Computed values

BEEF-vdW run on V₂TeSe₆ [P3̄1m] finished: atomic volume = 24.3 Å³ per atom
HSE run on CdGeP₂ [P4̄m2] (remark: doubtful: it includes the strain energy of another functional's geometry) finished: formation energy = -0.07 eV/atom [observed: CdGeP2 (I-42d): formation enthalpy = -97.2 kJ/mol]